Compound; System; Theory; Remark; ΔG_rxn (200 °C, each gas at 1 bar) [eV]; ΔG_rxn (300 °C, each gas at 1 bar) [eV]
reaction 1/2 [RhCl(CO)2]2(g) + 1/2 chd(g) → Rh(s) + 1/2 C6H6(g) + 2 CO(g) + HCl(g); chd: 1,3-cyclohexadiene; optB88-vdW//rev-vdW-DF2; this method missed its lab check, putting depositions too far uphill; -0.26; -0.59